Calculated properties

| Crystal | Space group | Case | Functional | Remark | Result |
|---|---|---|---|---|---|
| monoclinic N3Sc2Ti2 | C2/m | (11-2) slab | DFT-r2SCAN | - | surface energy γ 1.46 J m⁻² |
| CeAuGe | P63mc | - | DFT-r2SCAN | - | ρ_calc 9.77 g/cc; formation energy ΔEcp relative to the most competing phases -120 meV/atom; cohesion energy 4.67 eV/atom; Fermi-level density of states 0.08 per eV per atom |
| tetragonal Be2MgZr2 | P4/mbm | (111) slab | DFT-r2SCAN | - | WF 3.98 eV |
| tetragonal Os2Ta2Tb | I4/mmm | - | DFT-PBEsol | - | G 48 GPa; Young's modulus of elasticity 132 GPa |
| Mg2CdTeSe2 | Imm2 | - | r²SCAN+rVV10 | - | mean atomic volume 28.9 A^3/atom |
| trigonal Hf3N4Sc2 | P-3m1 | Rh in dilute solid solution | DFT-r2SCAN | - | dissolution energy of rhodium 1.07 eV; solution energy of Rh referenced to its chemical potential at saturation 2.99 eV; ΔV per Rh atom -6.3 Å³ |
| orthorhombic O32Sr23YZr4 | Cmmm | - | DFT-r2SCAN | - | mean atomic volume 17.3 A^3/atom |
| Lu2Ni2GaGe3 | Amm2 | - | DFT-r2SCAN | - | elongation of the equilibrium morphology 1.22; flatness of the equilibrium crystal habit 1.01; average surface energy γ_avg of the Wulff particle 1.258 J m⁻²; ΔEf (5 nm particle) -0.491 eV/atom; particle sphericity from the Wulff construction 0.94 |
| orthorhombic CoCrP | Pnma | (210) slab | DFT-r2SCAN | - | surface energy γ 1.74 J m⁻² |
| cubic Cl6MoNaRb2 | Fm-3m | - | r²SCAN+U+rVV10 | - | highest magnetic moment on any atom 2.13 μ_B; net magnetization 0.00 T; ferromagnetic stabilization energy relative to the lowest competing magnetic order -3 meV per magnetic atom |
| monoclinic In3Nd2Rh4 | C2/m | (20-1) slab | DFT-r2SCAN | - | surface energy γ 1.05 J m⁻² |
| cubic Ag3NbTe4 | P-43m | - | HSE06 with spin-orbit coupling | - | Eg,dir − Eg (HSE06+SOC) 0.48 eV; spin–orbit lowering of the HSE06 gap Eg 0.12 eV |
| L12 ScAl3 | Pm-3m | (221) surface | DFT (LDA) | - | surface energy γ 1.64 J m⁻² |
| Ba3Zn5In2O11 | F-43m | - | G₀W₀@r²SCAN (with r²SCAN's spin-orbit coupling added) | - | calculated minimum direct band gap (G0W0+SOC) 3.82 eV; calculated difference between the direct and fundamental band gaps (G0W0+SOC) 0.00 eV |
| tetragonal La2PbTe | P4/mmm | - | r²SCAN+rVV10 | - | K0 54 GPa |
| hexagonal Al3C5Zr3 | P6_3/mmc | O(i) | DFT (LDA) | - | ΔV on adding one O atom 8.2 Å³; change in total magnetic moment of the cell on adding one O atom 0.00 μ_B |
| Gd6WO12 | R-3 | (0001) surface | r²SCAN+rVV10 | - | semilocal EA 2.83 eV; ionisation energy I at the semilocal level 6.03 eV |
| ScPd5Sn | P4/mmm | - | DFT-r2SCAN | - | K0 146 GPa |
| tetragonal Ga14O33Sr12 | I-4 | (310) slab | DFT-r2SCAN | may be polar | surface energy γ 0.95 J m⁻² |
| monoclinic ordered Mg0.0625Zn0.9375O | Cm | - | r²SCANh | - | E_form -1.74 eV/atom |
| monoclinic CoO4Te | P2_1/c | - | DFT-HSE06 | - | E_form -1.16 eV/atom |
| Ce2FeO5 | Pnma | - | DFT-r2SCAN | - | highest magnetic moment on any atom 3.64 μ_B; net magnetization 0.00 T; ferromagnetic stabilization energy relative to the lowest competing magnetic order -105 meV per magnetic atom |
| D0a MoNi3 | - | - | DFT-r2SCAN | - | G 98 GPa; Young's modulus of elasticity 262 GPa |
| Ti8Si | C2/m | (31-1) surface | DFT-PBEsol | - | surface energy γ 2.21 J m⁻² |